Computed values

[PBEsol] pyrite-type SnO2, (111) in-plane biaxial strain of +1% (remark: doubtful: the gap is so narrow that the bands may be inverted): direction-averaged hole mass m_h (harmonic mean) = 0.283 m0